{"formula": "isolated neutral V–Ru atom pair", "case": "lowest electronic state found, relative to the separate atoms", "xc": "scalar-relativistic Hartree-Fock", "remark": "not checked against measurements", "interaction energy (0.6 Å apart) [eV]": 959.6, "interaction energy (0.7 Å apart) [eV]": 531.9, "interaction energy (0.8 Å apart) [eV]": 297.6, "interaction energy (0.9 Å apart) [eV]": 172.3, "interaction energy (1 Å apart) [eV]": 102.7, "interaction energy (1.1 Å apart) [eV]": 62.21}
{"formula": "clean Cu(111)", "case": "reaction HfCp(NMe2)3 → Hf(C5H5)(NMe2)2* + NMe2* (HfCp(NMe2)3 = (cyclopentadienyl)tris(dimethylamido)hafnium) at a full inhibitor layer of hexafluoroacetylacetone (enol) (bound by Hhfac → C5HO2F6* + ½ H2; 2.7 per nm²), less one molecule per cell,, 1.48 nm² cell", "xc": "r²SCAN+rVV10", "remark": "an unconfirmed saddle; the inhibitors move aside, over an unknown barrier", "reacting Hf-N distance at the transition state [Å]": 3.17, "reacting N-Cu distance at the transition state [Å]": 1.95}
{"formula": "rock salt GaN with Mg on 25% of the cation sites and Si on 25% of the cation sites", "case": "stress-free, one quasi-random Ga24Mg12Si12N48 cell", "xc": "DFT-r2SCAN", "remark": "the same calculation in r2SCAN+rVV10 missed its lab check", "energy relative to the wurtzite phase [meV per formula unit]": 639.2}
{"formula": "fluorinated monoclinic HfO₂(001) with 7.6 × 10¹⁴ bridging F atoms/cm²", "case": "surface Hf atom (bonded to 4 O and 2 F, and to Cl of the adsorbate; 1.0 Å below the adsorbate-free surface's top heavy atom) beside intact adsorbed HfCl4, coverage 0.95 per nm²", "xc": "r²SCAN ΔSCF on r²SCAN+rVV10 geometries", "remark": "its lab check passed, but had no case like this; one of several forms of this termination; the surface is metastable, as it has a lower form; less sure for a transition metal in a compound", "core-level Hf 4f7/2 binding-energy shift (relative to the substrate's own line) [eV]": 0.05, "initial-state part of the Hf 4f7/2 shift (relative to the substrate's own line) [eV]": -0.16, "final-state (screening) part of the Hf 4f7/2 shift (relative to the substrate's own line) [eV]": 0.21}